Relaxed structures from a DFT study of an adlayer of CH3C on Al-terminated NiAl(100)

They can include metastable forms and reference structures, such as a clean host or a free molecule. Learned potentials proposed many of the starting structures, and made any amorphous part.

A slab (Al48C2H3Ni36), relaxed in rev-vdW-DF2 with the first 48 atoms held:
89
Lattice="10.3862 0 0 -3.9947 9.5872 0 0 0 25" pbc="T T F"
Al 1.997 0.4 6
Al 5.992 1.198 6
Al -0.399 1.997 6
Al 3.595 2.796 6
Al 7.59 3.595 6
Al 1.198 4.394 6
Al 5.193 5.193 6
Al -1.198 5.992 6
Al 2.796 6.791 6
Al 6.791 7.59 6
Al 0.399 8.389 6
Al 4.394 9.188 6
Ni 0 0 7.44
Ni 3.995 0.799 7.44
Ni 7.989 1.598 7.44
Ni 1.598 2.397 7.44
Ni 5.593 3.196 7.44
Ni -0.799 3.995 7.44
Ni 3.196 4.794 7.44
Ni 7.19 5.593 7.44
Ni 0.799 6.392 7.44
Ni 4.794 7.19 7.44
Ni -1.598 7.989 7.44
Ni 2.397 8.788 7.44
Al 1.997 0.4 8.881
Al 5.992 1.198 8.881
Al -0.399 1.997 8.881
Al 3.595 2.796 8.881
Al 7.59 3.595 8.881
Al 1.198 4.394 8.881
Al 5.193 5.193 8.881
Al -1.198 5.992 8.881
Al 2.796 6.791 8.881
Al 6.791 7.59 8.881
Al 0.399 8.389 8.881
Al 4.394 9.188 8.881
Ni 0 0 10.321
Ni 3.995 0.799 10.321
Ni 7.989 1.598 10.321
Ni 1.598 2.397 10.321
Ni 5.593 3.196 10.321
Ni -0.799 3.995 10.321
Ni 3.196 4.794 10.321
Ni 7.19 5.593 10.321
Ni 0.799 6.392 10.321
Ni 4.794 7.19 10.321
Ni -1.598 7.989 10.321
Ni 2.397 8.788 10.321
Al 2.061 0.393 11.756
Al 5.963 1.199 11.819
Al -0.429 2.054 11.755
Al 3.594 2.781 11.781
Al 7.579 3.622 11.819
Al 1.184 4.387 11.782
Al 5.207 5.201 11.781
Al -1.187 5.965 11.819
Al 2.797 6.807 11.782
Al 6.821 7.534 11.756
Al 0.429 8.389 11.819
Al 4.331 9.194 11.755
Ni -0.001 0 12.858
Ni 1.569 2.354 13.208
Ni 3.195 4.795 13.211
Ni 4.822 7.233 13.209
Ni 7.986 1.6 13.267
Ni 5.529 3.239 13.262
Ni 0.863 6.35 13.266
Ni -1.592 7.985 13.266
Ni 3.945 0.76 13.415
Ni -0.817 3.93 13.42
Ni 7.208 5.653 13.415
Ni 2.449 8.83 13.42
Al 1.832 0.365 14.635
Al -0.365 1.823 14.635
Al 3.526 2.807 14.644
Al 1.234 4.333 14.645
Al 5.157 5.253 14.644
Al 2.866 6.782 14.645
Al 6.76 7.756 14.635
Al 4.567 9.223 14.636
Al 5.99 1.263 14.674
Al 7.53 3.572 14.674
Al -1.141 6.013 14.673
Al 0.401 8.328 14.674
C -3.983 9.576 15.746
C -3.969 9.564 17.291
H 0.007 0.995 17.713
H 5.549 9.026 17.707
H -3.066 9.07 17.687

A slab (Al48C4H6Ni36), relaxed in rev-vdW-DF2 with the first 48 atoms held:
94
Lattice="10.3862 0 0 -3.9947 9.5872 0 0 0 25" pbc="T T F"
Al 1.997 0.4 6
Al 5.992 1.198 6
Al -0.399 1.997 6
Al 3.595 2.796 6
Al 7.59 3.595 6
Al 1.198 4.394 6
Al 5.193 5.193 6
Al -1.198 5.992 6
Al 2.796 6.791 6
Al 6.791 7.59 6
Al 0.399 8.389 6
Al 4.394 9.188 6
Ni 0 0 7.44
Ni 3.995 0.799 7.44
Ni 7.989 1.598 7.44
Ni 1.598 2.397 7.44
Ni 5.593 3.196 7.44
Ni -0.799 3.995 7.44
Ni 3.196 4.794 7.44
Ni 7.19 5.593 7.44
Ni 0.799 6.392 7.44
Ni 4.794 7.19 7.44
Ni -1.598 7.989 7.44
Ni 2.397 8.788 7.44
Al 1.997 0.4 8.881
Al 5.992 1.198 8.881
Al -0.399 1.997 8.881
Al 3.595 2.796 8.881
Al 7.59 3.595 8.881
Al 1.198 4.394 8.881
Al 5.193 5.193 8.881
Al -1.198 5.992 8.881
Al 2.796 6.791 8.881
Al 6.791 7.59 8.881
Al 0.399 8.389 8.881
Al 4.394 9.188 8.881
Ni 0 0 10.321
Ni 3.995 0.799 10.321
Ni 7.989 1.598 10.321
Ni 1.598 2.397 10.321
Ni 5.593 3.196 10.321
Ni -0.799 3.995 10.321
Ni 3.196 4.794 10.321
Ni 7.19 5.593 10.321
Ni 0.799 6.392 10.321
Ni 4.794 7.19 10.321
Ni -1.598 7.989 10.321
Ni 2.397 8.788 10.321
Al 2.063 0.408 11.771
Al 5.974 1.169 11.839
Al -0.417 2.061 11.771
Al 3.613 2.733 11.771
Al 7.608 3.625 11.839
Al 1.133 4.386 11.771
Al 5.258 5.201 11.771
Al -1.218 5.964 11.84
Al 2.779 6.854 11.771
Al 6.808 7.527 11.771
Al 0.42 8.417 11.839
Al 4.33 9.179 11.771
Ni 0.001 0 12.871
Ni 3.195 4.793 12.871
Ni 8.009 1.587 13.238
Ni 5.573 3.207 13.238
Ni 0.817 6.378 13.239
Ni -1.616 8.003 13.238
Ni 1.598 2.397 13.261
Ni 4.794 7.19 13.261
Ni 3.961 0.822 13.532
Ni -0.764 3.972 13.53
Ni 7.149 5.62 13.536
Ni 2.438 8.761 13.534
Al 1.832 0.374 14.654
Al 6.037 1.262 14.713
Al -0.358 1.835 14.654
Al 3.555 2.959 14.654
Al 7.545 3.532 14.713
Al 1.364 4.418 14.655
Al 5.02 5.165 14.652
Al -1.157 6.057 14.713
Al 2.837 6.622 14.653
Al 6.75 7.761 14.652
Al 0.358 8.323 14.713
Al 4.566 9.215 14.653
C 0.006 0.013 15.756
C 3.186 4.784 15.756
C 0.011 0.023 17.301
C 3.178 4.776 17.301
H 9.387 0.18 17.717
H 0.649 0.829 17.703
H 2.703 3.865 17.704
H 4.196 4.818 17.723
H 2.622 5.634 17.716
H -3.604 8.664 17.722

A slab (Al48C4H6Ni36), relaxed in rev-vdW-DF2 with the first 48 atoms held:
94
Lattice="10.3862 0 0 -3.9947 9.5872 0 0 0 25" pbc="T T F"
Al 1.997 0.4 6
Al 5.992 1.198 6
Al -0.399 1.997 6
Al 3.595 2.796 6
Al 7.59 3.595 6
Al 1.198 4.394 6
Al 5.193 5.193 6
Al -1.198 5.992 6
Al 2.796 6.791 6
Al 6.791 7.59 6
Al 0.399 8.389 6
Al 4.394 9.188 6
Ni 0 0 7.44
Ni 3.995 0.799 7.44
Ni 7.989 1.598 7.44
Ni 1.598 2.397 7.44
Ni 5.593 3.196 7.44
Ni -0.799 3.995 7.44
Ni 3.196 4.794 7.44
Ni 7.19 5.593 7.44
Ni 0.799 6.392 7.44
Ni 4.794 7.19 7.44
Ni -1.598 7.989 7.44
Ni 2.397 8.788 7.44
Al 1.997 0.4 8.881
Al 5.992 1.198 8.881
Al -0.399 1.997 8.881
Al 3.595 2.796 8.881
Al 7.59 3.595 8.881
Al 1.198 4.394 8.881
Al 5.193 5.193 8.881
Al -1.198 5.992 8.881
Al 2.796 6.791 8.881
Al 6.791 7.59 8.881
Al 0.399 8.389 8.881
Al 4.394 9.188 8.881
Ni 0 0 10.321
Ni 3.995 0.799 10.321
Ni 7.989 1.598 10.321
Ni 1.598 2.397 10.321
Ni 5.593 3.196 10.321
Ni -0.799 3.995 10.321
Ni 3.196 4.794 10.321
Ni 7.19 5.593 10.321
Ni 0.799 6.392 10.321
Ni 4.794 7.19 10.321
Ni -1.598 7.989 10.321
Ni 2.397 8.788 10.321
Al 1.979 0.37 11.839
Al 5.975 1.262 11.772
Al -0.382 1.934 11.772
Al 3.614 2.825 11.839
Al 7.525 3.587 11.771
Al 1.263 4.402 11.771
Al 5.174 5.165 11.839
Al -1.215 6.055 11.77
Al 2.813 6.728 11.77
Al 6.811 7.618 11.839
Al 0.334 8.38 11.771
Al 4.459 9.196 11.771
Ni -0.799 3.994 12.871
Ni 2.397 8.789 12.871
Ni 4.014 0.787 13.239
Ni 1.579 2.408 13.239
Ni 7.21 5.578 13.237
Ni 4.774 7.205 13.237
Ni 7.989 1.598 13.261
Ni 0.799 6.392 13.26
Ni 10.35 0.022 13.53
Ni 5.63 3.174 13.531
Ni 3.157 4.822 13.533
Ni -1.559 7.961 13.534
Al 2.041 0.462 14.712
Al 6.032 1.037 14.655
Al -0.439 2.158 14.655
Al 3.551 2.734 14.712
Al 7.759 3.621 14.654
Al 1.03 4.367 14.653
Al 5.235 5.26 14.712
Al -1.157 5.821 14.652
Al 2.755 6.962 14.652
Al 6.749 7.523 14.712
Al 0.57 8.416 14.653
Al 4.226 9.162 14.654
C -0.795 3.981 15.756
C 2.397 8.802 15.756
C -0.788 3.969 17.302
C 2.396 8.814 17.302
H 8.808 3.316 17.711
H 0.171 3.6 17.705
H -0.951 4.973 17.727
H 2.66 7.831 17.726
H 1.408 9.086 17.711
H 3.12 9.541 17.707

A slab (Al48C4H6Ni36), relaxed in rev-vdW-DF2 with the first 48 atoms held:
94
Lattice="10.3862 0 0 -3.9947 9.5872 0 0 0 25" pbc="T T F"
Al 1.997 0.4 6
Al 5.992 1.198 6
Al -0.399 1.997 6
Al 3.595 2.796 6
Al 7.59 3.595 6
Al 1.198 4.394 6
Al 5.193 5.193 6
Al -1.198 5.992 6
Al 2.796 6.791 6
Al 6.791 7.59 6
Al 0.399 8.389 6
Al 4.394 9.188 6
Ni 0 0 7.44
Ni 3.995 0.799 7.44
Ni 7.989 1.598 7.44
Ni 1.598 2.397 7.44
Ni 5.593 3.196 7.44
Ni -0.799 3.995 7.44
Ni 3.196 4.794 7.44
Ni 7.19 5.593 7.44
Ni 0.799 6.392 7.44
Ni 4.794 7.19 7.44
Ni -1.598 7.989 7.44
Ni 2.397 8.788 7.44
Al 1.997 0.4 8.881
Al 5.992 1.198 8.881
Al -0.399 1.997 8.881
Al 3.595 2.796 8.881
Al 7.59 3.595 8.881
Al 1.198 4.394 8.881
Al 5.193 5.193 8.881
Al -1.198 5.992 8.881
Al 2.796 6.791 8.881
Al 6.791 7.59 8.881
Al 0.399 8.389 8.881
Al 4.394 9.188 8.881
Ni 0 0 10.321
Ni 3.995 0.799 10.321
Ni 7.989 1.598 10.321
Ni 1.598 2.397 10.321
Ni 5.593 3.196 10.321
Ni -0.799 3.995 10.321
Ni 3.196 4.794 10.321
Ni 7.19 5.593 10.321
Ni 0.799 6.392 10.321
Ni 4.794 7.19 10.321
Ni -1.598 7.989 10.321
Ni 2.397 8.788 10.321
Al 2.038 0.418 11.762
Al 5.993 1.132 11.801
Al -0.4 2.064 11.801
Al 3.554 2.778 11.761
Al 7.652 3.62 11.801
Al 1.171 4.384 11.81
Al 5.194 5.238 11.762
Al -1.198 5.963 11.81
Al 2.795 6.82 11.81
Al 6.79 7.545 11.761
Al 0.427 8.399 11.81
Al 4.332 9.163 11.801
Ni 10.382 0.002 12.879
Ni 5.596 3.193 12.879
Ni 3.206 4.787 13.222
Ni 0.798 6.391 13.207
Ni -1.608 7.996 13.222
Ni 7.99 1.598 13.32
Ni 3.942 0.775 13.361
Ni 1.652 2.421 13.362
Ni 7.192 5.652 13.362
Ni 4.791 7.132 13.361
Ni -0.856 3.91 13.564
Ni 2.454 8.875 13.566
Al 1.865 0.353 14.656
Al 5.933 1.393 14.676
Al -0.34 1.805 14.676
Al 3.73 2.843 14.655
Al 7.389 3.576 14.676
Al 1.241 4.423 14.678
Al 5.201 5.053 14.656
Al -1.188 6.042 14.678
Al 2.786 6.741 14.678
Al 6.782 7.732 14.655
Al 0.358 8.36 14.678
Al 4.597 9.208 14.676
C 5.537 3.237 15.768
C -3.935 9.552 15.768
C 5.522 3.25 17.314
C -3.917 9.543 17.314
H 0.235 0.964 17.733
H 5.533 2.232 17.74
H 4.621 3.751 17.707
H 6.393 3.783 17.733
H -3.108 8.903 17.707
H 5.525 9.162 17.74

A slab (Al48C4H6Ni36), relaxed in rev-vdW-DF2 with the first 48 atoms held:
94
Lattice="10.3862 0 0 -3.9947 9.5872 0 0 0 25" pbc="T T F"
Al 1.997 0.4 6
Al 5.992 1.198 6
Al -0.399 1.997 6
Al 3.595 2.796 6
Al 7.59 3.595 6
Al 1.198 4.394 6
Al 5.193 5.193 6
Al -1.198 5.992 6
Al 2.796 6.791 6
Al 6.791 7.59 6
Al 0.399 8.389 6
Al 4.394 9.188 6
Ni 0 0 7.44
Ni 3.995 0.799 7.44
Ni 7.989 1.598 7.44
Ni 1.598 2.397 7.44
Ni 5.593 3.196 7.44
Ni -0.799 3.995 7.44
Ni 3.196 4.794 7.44
Ni 7.19 5.593 7.44
Ni 0.799 6.392 7.44
Ni 4.794 7.19 7.44
Ni -1.598 7.989 7.44
Ni 2.397 8.788 7.44
Al 1.997 0.4 8.881
Al 5.992 1.198 8.881
Al -0.399 1.997 8.881
Al 3.595 2.796 8.881
Al 7.59 3.595 8.881
Al 1.198 4.394 8.881
Al 5.193 5.193 8.881
Al -1.198 5.992 8.881
Al 2.796 6.791 8.881
Al 6.791 7.59 8.881
Al 0.399 8.389 8.881
Al 4.394 9.188 8.881
Ni 0 0 10.321
Ni 3.995 0.799 10.321
Ni 7.989 1.598 10.321
Ni 1.598 2.397 10.321
Ni 5.593 3.196 10.321
Ni -0.799 3.995 10.321
Ni 3.196 4.794 10.321
Ni 7.19 5.593 10.321
Ni 0.799 6.392 10.321
Ni 4.794 7.19 10.321
Ni -1.598 7.989 10.321
Ni 2.397 8.788 10.321
Al 1.97 0.389 11.81
Al 5.993 1.243 11.761
Al -0.398 1.968 11.81
Al 3.595 2.825 11.81
Al 7.589 3.55 11.762
Al 1.226 4.405 11.81
Al 5.132 5.168 11.801
Al -1.157 6.01 11.761
Al 2.797 6.725 11.801
Al 6.79 7.656 11.801
Al 0.358 8.37 11.762
Al 4.456 9.212 11.801
Ni 7.187 5.596 12.879
Ni 2.401 8.786 12.879
Ni 4.005 0.791 13.223
Ni 1.599 2.398 13.207
Ni -0.809 4.001 13.222
Ni 4.793 7.189 13.321
Ni 7.991 1.655 13.361
Ni 5.591 3.136 13.362
Ni 0.745 6.367 13.361
Ni -1.546 8.014 13.361
Ni 3.252 4.878 13.563
Ni 6.333 9.5 13.567
Al 2.039 0.429 14.677
Al 6.001 1.055 14.656
Al -0.389 2.047 14.677
Al 3.585 2.746 14.679
Al 7.582 3.735 14.655
Al 1.156 4.366 14.679
Al 5.393 5.211 14.676
Al -1.334 5.945 14.655
Al 2.736 6.982 14.676
Al 6.85 7.394 14.676
Al 0.532 8.435 14.656
Al 4.191 9.167 14.676
C 7.245 5.549 15.768
C 2.336 8.821 15.769
C 7.258 5.532 17.314
C 2.318 8.825 17.314
H 6.41 4.961 17.73
H 8.179 5.067 17.707
H 7.203 6.547 17.744
H 2.113 7.823 17.729
H 3.278 9.16 17.743
H 1.539 9.499 17.709

A slab (Al48C6H9Ni36), relaxed in rev-vdW-DF2 with the first 48 atoms held:
99
Lattice="10.3862 0 0 -3.9947 9.5872 0 0 0 25" pbc="T T F"
Al 1.997 0.4 6
Al 5.992 1.198 6
Al -0.399 1.997 6
Al 3.595 2.796 6
Al 7.59 3.595 6
Al 1.198 4.394 6
Al 5.193 5.193 6
Al -1.198 5.992 6
Al 2.796 6.791 6
Al 6.791 7.59 6
Al 0.399 8.389 6
Al 4.394 9.188 6
Ni 0 0 7.44
Ni 3.995 0.799 7.44
Ni 7.989 1.598 7.44
Ni 1.598 2.397 7.44
Ni 5.593 3.196 7.44
Ni -0.799 3.995 7.44
Ni 3.196 4.794 7.44
Ni 7.19 5.593 7.44
Ni 0.799 6.392 7.44
Ni 4.794 7.19 7.44
Ni -1.598 7.989 7.44
Ni 2.397 8.788 7.44
Al 1.997 0.4 8.881
Al 5.992 1.198 8.881
Al -0.399 1.997 8.881
Al 3.595 2.796 8.881
Al 7.59 3.595 8.881
Al 1.198 4.394 8.881
Al 5.193 5.193 8.881
Al -1.198 5.992 8.881
Al 2.796 6.791 8.881
Al 6.791 7.59 8.881
Al 0.399 8.389 8.881
Al 4.394 9.188 8.881
Ni 0 0 10.321
Ni 3.995 0.799 10.321
Ni 7.989 1.598 10.321
Ni 1.598 2.397 10.321
Ni 5.593 3.196 10.321
Ni -0.799 3.995 10.321
Ni 3.196 4.794 10.321
Ni 7.19 5.593 10.321
Ni 0.799 6.392 10.321
Ni 4.794 7.19 10.321
Ni -1.598 7.989 10.321
Ni 2.397 8.788 10.321
Al 2.043 0.427 11.794
Al 5.984 1.146 11.794
Al -0.391 2.05 11.793
Al 3.55 2.768 11.793
Al 7.635 3.623 11.794
Al 1.19 4.342 11.794
Al 5.201 5.246 11.792
Al -1.244 5.964 11.793
Al 2.842 6.819 11.794
Al 6.783 7.537 11.794
Al 0.407 8.442 11.793
Al 4.349 9.16 11.792
Ni -0.001 0.001 12.892
Ni 5.592 3.197 12.892
Ni 0.798 6.392 12.892
Ni 7.99 1.597 13.286
Ni 3.196 4.793 13.287
Ni -1.597 7.989 13.287
Ni 3.933 0.707 13.474
Ni 1.659 2.488 13.474
Ni -0.86 3.903 13.473
Ni 7.252 5.684 13.473
Ni 4.732 7.098 13.473
Ni 2.458 8.88 13.473
Al 1.834 0.365 14.688
Al 5.961 1.362 14.687
Al -0.367 1.827 14.684
Al 3.765 2.831 14.685
Al 7.427 3.561 14.687
Al 1.167 4.558 14.688
Al 5.226 5.022 14.684
Al -1.028 6.027 14.684
Al 2.633 6.757 14.687
Al 6.759 7.754 14.687
Al 0.433 8.218 14.684
Al 4.564 9.223 14.684
C 5.608 3.185 15.785
C 0.814 6.381 15.785
C -3.98 9.578 15.785
C 5.615 3.181 17.331
C 0.82 6.377 17.331
C -3.975 9.574 17.331
H 0.107 1.004 17.75
H 6.476 2.621 17.736
H 1.684 5.822 17.737
H -0.086 5.904 17.749
H -3.132 8.989 17.738
H 5.488 9.135 17.75
H 4.707 2.714 17.75
H 5.673 4.2 17.75
H 0.872 7.396 17.75

A slab (Al48C6H9Ni36), relaxed in rev-vdW-DF2 with the first 48 atoms held:
99
Lattice="10.3862 0 0 -3.9947 9.5872 0 0 0 25" pbc="T T F"
Al 1.997 0.4 6
Al 5.992 1.198 6
Al -0.399 1.997 6
Al 3.595 2.796 6
Al 7.59 3.595 6
Al 1.198 4.394 6
Al 5.193 5.193 6
Al -1.198 5.992 6
Al 2.796 6.791 6
Al 6.791 7.59 6
Al 0.399 8.389 6
Al 4.394 9.188 6
Ni 0 0 7.44
Ni 3.995 0.799 7.44
Ni 7.989 1.598 7.44
Ni 1.598 2.397 7.44
Ni 5.593 3.196 7.44
Ni -0.799 3.995 7.44
Ni 3.196 4.794 7.44
Ni 7.19 5.593 7.44
Ni 0.799 6.392 7.44
Ni 4.794 7.19 7.44
Ni -1.598 7.989 7.44
Ni 2.397 8.788 7.44
Al 1.997 0.4 8.881
Al 5.992 1.198 8.881
Al -0.399 1.997 8.881
Al 3.595 2.796 8.881
Al 7.59 3.595 8.881
Al 1.198 4.394 8.881
Al 5.193 5.193 8.881
Al -1.198 5.992 8.881
Al 2.796 6.791 8.881
Al 6.791 7.59 8.881
Al 0.399 8.389 8.881
Al 4.394 9.188 8.881
Ni 0 0 10.321
Ni 3.995 0.799 10.321
Ni 7.989 1.598 10.321
Ni 1.598 2.397 10.321
Ni 5.593 3.196 10.321
Ni -0.799 3.995 10.321
Ni 3.196 4.794 10.321
Ni 7.19 5.593 10.321
Ni 0.799 6.392 10.321
Ni 4.794 7.19 10.321
Ni -1.598 7.989 10.321
Ni 2.397 8.788 10.321
Al 2.807 6.79 11.715
Al 4.398 9.178 11.716
Al 2.047 0.419 11.8
Al 5.935 1.232 11.795
Al -0.417 2.061 11.785
Al 3.597 2.742 11.8
Al 1.132 4.386 11.786
Al 5.276 5.173 11.801
Al 6.841 7.521 11.802
Al 0.346 8.429 11.794
Al 7.607 3.616 11.861
Al -1.211 5.968 11.861
Ni 3.205 4.789 12.9
Ni 2.402 8.784 12.935
Ni -3.987 9.58 12.9
Ni 7.957 1.498 13.215
Ni 0.879 6.461 13.214
Ni 4.782 7.197 13.232
Ni 1.548 2.429 13.339
Ni 5.557 3.157 13.387
Ni -1.575 8.037 13.387
Ni 3.901 0.861 13.571
Ni -0.735 3.95 13.555
Ni 7.196 5.587 13.575
Al 1.781 0.399 14.72
Al 6.071 1.017 14.714
Al -0.468 1.768 14.67
Al 3.512 2.997 14.72
Al 7.576 3.457 14.704
Al 1.38 4.546 14.669
Al 4.994 5.221 14.675
Al -1.078 6.057 14.702
Al 6.691 7.759 14.675
Al 0.6 8.385 14.714
Al 2.836 6.845 14.758
Al 4.362 9.13 14.757
C 3.173 4.902 15.775
C 2.482 8.74 15.779
C 6.286 9.556 15.774
C 3.153 4.928 17.323
C 2.492 8.748 17.331
C 6.252 9.55 17.323
H 6.742 0.154 17.739
H 9.599 0.76 17.727
H 2.248 5.424 17.716
H 4.021 5.467 17.741
H 3.23 8.039 17.743
H 5.868 8.595 17.723
H 0.861 0.11 17.764
H 3.171 3.914 17.758
H 1.514 8.47 17.758

A slab (Al48C6H9Ni36), relaxed in rev-vdW-DF2 with the first 48 atoms held:
99
Lattice="10.3862 0 0 -3.9947 9.5872 0 0 0 25" pbc="T T F"
Al 1.997 0.4 6
Al 5.992 1.198 6
Al -0.399 1.997 6
Al 3.595 2.796 6
Al 7.59 3.595 6
Al 1.198 4.394 6
Al 5.193 5.193 6
Al -1.198 5.992 6
Al 2.796 6.791 6
Al 6.791 7.59 6
Al 0.399 8.389 6
Al 4.394 9.188 6
Ni 0 0 7.44
Ni 3.995 0.799 7.44
Ni 7.989 1.598 7.44
Ni 1.598 2.397 7.44
Ni 5.593 3.196 7.44
Ni -0.799 3.995 7.44
Ni 3.196 4.794 7.44
Ni 7.19 5.593 7.44
Ni 0.799 6.392 7.44
Ni 4.794 7.19 7.44
Ni -1.598 7.989 7.44
Ni 2.397 8.788 7.44
Al 1.997 0.4 8.881
Al 5.992 1.198 8.881
Al -0.399 1.997 8.881
Al 3.595 2.796 8.881
Al 7.59 3.595 8.881
Al 1.198 4.394 8.881
Al 5.193 5.193 8.881
Al -1.198 5.992 8.881
Al 2.796 6.791 8.881
Al 6.791 7.59 8.881
Al 0.399 8.389 8.881
Al 4.394 9.188 8.881
Ni 0 0 10.321
Ni 3.995 0.799 10.321
Ni 7.989 1.598 10.321
Ni 1.598 2.397 10.321
Ni 5.593 3.196 10.321
Ni -0.799 3.995 10.321
Ni 3.196 4.794 10.321
Ni 7.19 5.593 10.321
Ni 0.799 6.392 10.321
Ni 4.794 7.19 10.321
Ni -1.598 7.989 10.321
Ni 2.397 8.788 10.321
Al -0.389 1.995 11.714
Al 1.203 4.385 11.714
Al 2.08 0.38 11.801
Al 3.645 2.728 11.802
Al 7.537 3.636 11.796
Al 5.243 5.212 11.8
Al -1.256 6.024 11.797
Al 2.779 6.855 11.785
Al 6.793 7.535 11.799
Al 4.328 9.18 11.786
Al 5.98 1.175 11.86
Al 0.417 8.41 11.86
Ni -0.79 3.986 12.937
Ni 3.203 4.788 12.901
Ni -3.985 9.58 12.899
Ni 8.07 1.669 13.215
Ni 1.582 2.407 13.233
Ni 0.768 6.291 13.213
Ni 4.743 7.223 13.34
Ni 5.615 3.243 13.389
Ni -1.632 7.952 13.388
Ni 3.998 0.795 13.569
Ni 7.092 5.657 13.571
Ni 2.465 8.742 13.556
Al 1.798 0.431 14.674
Al 6.11 1.26 14.699
Al 3.493 2.963 14.674
Al 7.787 3.593 14.713
Al 4.976 5.193 14.722
Al -1.122 5.819 14.711
Al 2.725 6.558 14.671
Al 6.708 7.793 14.718
Al 0.388 8.254 14.701
Al 4.579 9.343 14.669
Al -0.361 2.06 14.764
Al 1.164 4.338 14.76
C -0.018 0.118 15.776
C -0.728 3.971 15.782
C 3.095 4.755 15.776
C -0.029 0.131 17.325
C -0.745 4.015 17.332
C 3.077 4.733 17.325
H 9.406 0.517 17.729
H 0.776 0.764 17.738
H 2.455 3.91 17.717
H -1.752 4.229 17.729
H -0.077 4.799 17.73
H -0.423 3.062 17.783
H 4.085 4.597 17.751
H 2.673 5.668 17.751
H 6.503 8.711 17.752

A slab (Al48C6H9Ni36), relaxed in rev-vdW-DF2 with the first 48 atoms held:
99
Lattice="10.3862 0 0 -3.9947 9.5872 0 0 0 25" pbc="T T F"
Al 1.997 0.4 6
Al 5.992 1.198 6
Al -0.399 1.997 6
Al 3.595 2.796 6
Al 7.59 3.595 6
Al 1.198 4.394 6
Al 5.193 5.193 6
Al -1.198 5.992 6
Al 2.796 6.791 6
Al 6.791 7.59 6
Al 0.399 8.389 6
Al 4.394 9.188 6
Ni 0 0 7.44
Ni 3.995 0.799 7.44
Ni 7.989 1.598 7.44
Ni 1.598 2.397 7.44
Ni 5.593 3.196 7.44
Ni -0.799 3.995 7.44
Ni 3.196 4.794 7.44
Ni 7.19 5.593 7.44
Ni 0.799 6.392 7.44
Ni 4.794 7.19 7.44
Ni -1.598 7.989 7.44
Ni 2.397 8.788 7.44
Al 1.997 0.4 8.881
Al 5.992 1.198 8.881
Al -0.399 1.997 8.881
Al 3.595 2.796 8.881
Al 7.59 3.595 8.881
Al 1.198 4.394 8.881
Al 5.193 5.193 8.881
Al -1.198 5.992 8.881
Al 2.796 6.791 8.881
Al 6.791 7.59 8.881
Al 0.399 8.389 8.881
Al 4.394 9.188 8.881
Ni 0 0 10.321
Ni 3.995 0.799 10.321
Ni 7.989 1.598 10.321
Ni 1.598 2.397 10.321
Ni 5.593 3.196 10.321
Ni -0.799 3.995 10.321
Ni 3.196 4.794 10.321
Ni 7.19 5.593 10.321
Ni 0.799 6.392 10.321
Ni 4.794 7.19 10.321
Ni -1.598 7.989 10.321
Ni 2.397 8.788 10.321
Al -0.389 1.995 11.714
Al 1.203 4.385 11.714
Al 2.08 0.381 11.801
Al 3.644 2.728 11.801
Al 7.537 3.636 11.796
Al 5.243 5.213 11.8
Al -1.256 6.024 11.797
Al 2.779 6.855 11.785
Al 6.792 7.535 11.799
Al 4.328 9.18 11.786
Al 5.98 1.175 11.86
Al 0.417 8.41 11.86
Ni -0.788 3.985 12.937
Ni 3.204 4.788 12.9
Ni -3.985 9.58 12.899
Ni 8.07 1.668 13.215
Ni 1.58 2.408 13.233
Ni 0.767 6.291 13.213
Ni 4.743 7.224 13.341
Ni 5.613 3.243 13.389
Ni -1.632 7.953 13.388
Ni 3.998 0.796 13.568
Ni 7.09 5.658 13.57
Ni 2.467 8.742 13.557
Al 1.799 0.431 14.673
Al 6.11 1.261 14.699
Al 3.491 2.964 14.673
Al 7.783 3.593 14.712
Al 4.975 5.192 14.722
Al -1.123 5.821 14.709
Al 2.725 6.558 14.671
Al 6.708 7.793 14.718
Al 0.388 8.255 14.7
Al 4.581 9.344 14.67
Al -0.362 2.061 14.766
Al 1.159 4.338 14.762
C -0.015 0.119 15.776
C -0.74 3.972 15.782
C 3.088 4.756 15.777
C -0.017 0.133 17.325
C -0.774 4.02 17.332
C 3.071 4.737 17.325
H 9.392 0.439 17.736
H 0.736 0.832 17.732
H 2.529 3.859 17.719
H -1.741 4.396 17.71
H 0.005 4.683 17.744
H 2.583 5.631 17.748
H -0.624 3.027 17.787
H 4.088 4.696 17.752
H 6.602 8.729 17.752
